Computed values

With hybrid DFT (HSE06), we obtain for neutral F in an interstitial position in BaCoSe2O8 (R-3) (36-atom cell) a calculated energy gap between occupied and unoccupied states of 1.127 eV, a total magnetization of the cell of 10 Bohr magnetons and a max. atomic spin moment ms of 3.215 Bohr magnetons.
With SevenNet-0 (machine-learned potential), we obtain for neutral antisite Ni on the Si sublattice (9-fold site) in Hf2ZrNi4Si4 (C2/m) (33-atom cell, from the pure elements) a defect formation energy of 1.12 eV.